First-principles data

## Zr in place of one Si atom 3.0 Å below the Co/Si-terminated CoSi(100) surface
rev-vdW-DF2 results
height of Zr above the clean surface's top atoms: -2.82 Å
displacement of Zr from the lattice site: 0.17 Å
distance from Zr to the nearest Co: 2.46 Å
distance from Zr to the nearest Si: 2.71 Å
Bader charge of Zr: 1.36 e
largest displacement of a host atom: 0.38 Å

## Zr_Ni in FM Ni(100) (site depth 3.4 Å)
rev-vdW-DF2 results
height of Zr above the clean surface's top atoms: -3.39 Å
displacement of Zr from the lattice site: 0.06 Å
distance from Zr to the nearest Ni: 2.51 Å
Bader charge of Zr: 1.39 e
change in the slab's magnetic moment: -3.8 μB
largest displacement of a host atom: 0.16 Å